First-principles data

Q: What does r2SCAN, with faces that a learned potential relaxed and DFT didn't give for NaSrB<sub>12</sub> (sodium strontium boride) in Fm-3m?
A: The formation energy of a 5 nm nanoparticle from MLIP-relaxed slabs (no DFT relaxation) is -0.143 eV atom⁻¹.